Simulation summary

Task: estimate the DFT-r2SCAN result for ordered In₀.₅Al₀.₅N (#1) (spin-restricted).
Answer: formation energy -0.8 eV per atom

Q: What does DFT-HSE06 give for LaMg₂ZnP₃ (#194)?
A: The formation energy is -1.0 eV per atom.